Computed values

PBEsol predicts that Hf₂ZrTi₂N₅ [R-3m, No. 166] has a density of states within about 0.4 eV of the Fermi level of 0.357 states/eV per atom.
PBE gives Fe₂CoNi [P4/mmm, No. 123] a density of states within about 0.4 eV of the Fermi level of 1.059 states/eV per atom, a spin polarisation near the Fermi level of -69.05 % and a largest spin moment on one atom of 2.721 μB.
PBEsol gives InSn₂ [P2₁, No. 4] a density of states within about 0.4 eV of the Fermi level of 0.541 states/eV per atom.
vdW-DF-C09 predicts that Pt₂AgZn [Pmmm, No. 47] (biaxial ε_∥ = +1% on (100) ≡ {100}_tet) has a density of states within about 0.4 eV of the Fermi level of 0.371 states/eV per atom.
PBE gives Ta on the Zr site (TaZr) (site 2 of 2) in ordered Hf₀.₅Zr₀.₅H₂ [Imma, No. 74] (sublattice concentration 1/4) a density of states within about 0.4 eV of the Fermi level of 0.276 states/eV per atom.
r2SCAN predicts that a neutral Pd-on-Si antisite (PdSi) (next to 2 Ni, 2 Pd and 5 Ru) in Ru₄PdNi₃Si₄ [Pm, No. 6] (24-site supercell) has a density of states within about 0.4 eV of the Fermi level of 0.763 states/eV per atom.
PBE predicts that Li on the Ag site (LiAg) (site 4 of 4) in Ag₉In₂Sn [P2/m, No. 10] (sublattice concentration 1/18) has a density of states within about 0.4 eV of the Fermi level of 0.282 states/eV per atom.
r2SCAN+rVV10 predicts that ScHfCN [R3m, No. 160] (remark: doubtful: the average over energy may be far from the value at the Fermi level itself, and can even change the other way) has a density of states within about 0.4 eV of the Fermi level of 0.088 states/eV per atom.